Computed values

compound	symmetry	case	method	remark	result
monoclinic BeCu2BrCl3	Cm	(010)-plane biaxial strain: -2.4%, cell clamped out of plane	DFT-HSE06	-	frequency of the lowest Γ-point optical mode (negative values denote imaginary frequencies) 51.10 cm⁻¹
NaAlSnTe2Se2	C2	-	AM05	doubtful	harmonic average of the effective mass of holes over crystal directions 1.377 m_0
hexagonal Ti4PN2S	P-6m2	-	DFT-HSE06	-	cell volume per atom 12 Å^3/atom
orthorhombic gallium(III) arsenate (GaAsO4)	C2221	-	DFT-PBEsol	-	theoretical electronic band gap 3.2 eV
trigonal La2YO3	P-3m1	(0001) biaxial strain, ε = +1.2%	DFT-PBEsol	-	frequency of the lowest Γ-point optical mode (negative values denote imaginary frequencies) 107.4 cm⁻¹
trigonal RbCdAsF6	P312	-	DFT-r2SCAN	-	frequency of the lowest Γ-point optical mode (negative values denote imaginary frequencies) -111.4 cm⁻¹; average electronic part of the relative permittivity 2.261; polarization-averaged long-wavelength refractive index 1.504; birefringence (ne − no) -0.114
Mg4SSe2Te	Pmm2	-	DFT (LDA)	doubtful	harmonic average of the effective mass of holes over crystal directions 0.650 m_0
tetragonal ordered In0.75Ga0.25As	P-4m2	(110) biaxial strain, ε = -0.75%	DFT-r2SCAN	-	cell volume per atom 27 Å^3/atom
orthorhombic Sr2CuPdCl8	Fmmm	-	PET-OMat-S+D3(BJ) (machine-learned potential)	not the ground state	compression modulus 38 GPa
TlGa3Al2Sb6	P3m1	-	HISS	-	cell volume per atom 30 Å^3/atom
tetragonal copper zinc tin sulphide (Cu2ZnSnS4)	I-4	-4.5% uniaxial deformation along [001]	PBEsol+D3(BJ)	-	E_strain 5.919 meV per atom; tension-positive uniaxial stress -2.045 GPa
trigonal Pb3S2Se	P-3m1	-	DFT (LDA)	doubtful: the gap is so narrow that the bands may be crossed or inverted	theoretical electronic band gap 0.1 eV
cubic Tl3VSe4	I-43m	-	r²SCAN+SOC	-	formation enthalpy -0.6 eV/atom
Mg2GeSiAs4	I-4	-	AK13	doubtful	average electron effective mass 0.44 m_0
PbSn3S4	Cmmm	-	PET-OMat-S (machine-learned potential)	-	formation enthalpy -0.5 eV/atom
TiTa2Nb3	P4/mmm	+1.5% uniaxial strain along [110]	DFT-r2SCAN	-	lattice parameter a 3.313 Å; unit-cell parameter c 9.794 Å; theoretical density 10.64 g/cm³; average nearest-neighbour interatomic distance 2.823 Å; minimum distance from Nb to its nearest neighbors 2.814 Å; distance from Nb to its farthest first-shell neighbor 2.892 Å